r²SCAN gives Ag4Hg4V3O12(AsO4) (Pm) a bulk modulus of 46 GPa. r2SCAN+rVV10 predicts that PbGe3O8 (P-3m1) has a bulk modulus of 174 GPa. r2SCAN+rVV10 predicts that Cs3SiB11H2 (I4mm) has a bulk modulus of 54 GPa. r2SCAN+rVV10 gives CaCu2SiS4 (I-42m) a bulk modulus of 66 GPa.